Computed values

At the PBE+D3(BJ) level, CdIn2GeO6 [P-6m2] shows a DOS near EF (about ±0.2 eV) of 0.086 states/eV per atom.
According to PBEsol+D3(BJ), In4P2NSb [R3m] has a DOS near EF (about ±0.2 eV) of 0.124 states/eV per atom.
At the SCAN level, TaVN2 [P-6m2] (constrained to the TaNbN2 lattice) (remark: doubtful) shows a DOS near EF (about ±0.2 eV) of 0.071 states/eV per atom.
According to GGA-PBE, NbWSe3Te [P3m1] has a DOS near EF (about ±0.2 eV) of 0.682 states/eV per atom.
According to r²SCAN+D3(BJ), SiC [P6_3/mmc] has a DOS near EF (about ±0.2 eV) of 0.084 states/eV per atom.
At the AM05 level, HfW2MoN4 [P-3m1] (+3% biaxial strain in the (10-10) plane) shows a DOS near EF (about ±0.2 eV) of 0.370 states/eV per atom.
According to GGA-PBEsol, Pb2HfRuO6 [I4/m] (-2.4% equibiaxial strain in (110)) has a DOS near EF (about ±0.2 eV) of 0.314 states/eV per atom, a spin polarization near EF of -71.93 %, a maximum local spin moment of 1.328 μ_B and a ⟨σ∥⟩ (tension positive) of -11.02 GPa.
At the PBE+D3(BJ) level, antiperovskite La3AlC (+3% equibiaxial strain in (001)) shows a DOS near EF (about ±0.2 eV) of 0.717 states/eV per atom, an energy relative to the unstrained structure of 17.81 meV atom⁻¹ and a ⟨σ∥⟩ (tension positive) of 3.320 GPa.
According to DFT-LDA, RuNiGeSi [Pm] (-3% biaxial strain in the (001) plane, other dimensions held) (remark: doubtful) has a DOS near EF (about ±0.2 eV) of 0.296 states/eV per atom.
According to GGA-PBEsol, AuTe2Cl [Cmcm] (remark: doubtful) has a DOS near EF (about ±0.2 eV) of 0.096 states/eV per atom.
According to LAK, Nb5Te4 [I4/m] has a DOS near EF (about ±0.2 eV) of 0.555 states/eV per atom.
According to LAK, Zr3GeSn2 [Cm] has a DOS near EF (about ±0.2 eV) of 0.398 states/eV per atom.
According to WC, SrZrCo4As4 [C2/m] (spins ferromagnetic) has a DOS near EF (about ±0.2 eV) of 0.534 states/eV per atom, a spin polarization near EF of -3.24 % and a maximum local spin moment of 0.672 μ_B.
At the r²SCAN+rVV10 level, PbGeCS [P3m1] shows a DOS near EF (about ±0.2 eV) of 0.473 states/eV per atom and an average vF of 5.594 10⁵ m/s.
According to SCAN, Si5C3Ge2 [I-4m2] (-0.8% equibiaxial strain in (001)) has a DOS near EF (about ±0.2 eV) of 0.206 states/eV per atom.
At the GGA-PBE level, TaRu3 [Pm-3m] shows a DOS near EF (about ±0.2 eV) of 1.150 states/eV per atom, an average vF of 4.696 10⁵ m/s, a Hill-averaged shear modulus GH of 130.5 GPa, a Young's modulus (Voigt–Reuss–Hill average) of 338.7 GPa, an elastic tensor component C11 of 393.9 GPa and an elastic tensor component C12 of 221.7 GPa.
At the GGA-PBEsol level, a nanosheet of Ge3S2Te3Se (constrained to the Sn3S2Te3Se lattice) (remark: doubtful) shows a DOS near EF (about ±0.2 eV) of 0.262 states/eV per atom.
At the GGA-PBEsol level, CuVOSe [Pmm2] shows a DOS near EF (about ±0.2 eV) of 0.577 states/eV per atom, an average vF of 2.887 10⁵ m/s, a spin polarization near EF of 61.54 % and a maximum local spin moment of 1.656 μ_B.
At the RPBE+SOC level, nickeline (NiAs) ((0001) in-plane biaxial strain of -2.4%, no out-of-plane cell relaxation) shows a DOS near EF (about ±0.2 eV) of 0.516 states/eV per atom.
At the WC level, Mg7Zr [Fm-3m] (remark: doubtful) shows a DOS near EF (about ±0.2 eV) of 0.946 states/eV per atom.
According to AM05, a nanosheet of TiSnS4 has a DOS near EF (about ±0.2 eV) of 0.136 states/eV per atom.
At the AM05 level, Ge3Si2C [P3m1] (-1.5% equibiaxial strain in (0001)) shows a DOS near EF (about ±0.2 eV) of 0.117 states/eV per atom, an energy relative to the unstrained structure of 5.148 meV atom⁻¹ and a ⟨σ∥⟩ (tension positive) of -2.820 GPa.
At the rev-vdW-DF2 level, Ge-IV shows a DOS near EF (about ±0.2 eV) of 0.214 states/eV per atom and an energy difference ΔE relative to the diamond-type (A4) structure of 98.73 meV atom⁻¹.
At the DFT-LDA level, NiSbS3 [C2/m] shows a DOS near EF (about ±0.2 eV) of 0.486 states/eV per atom.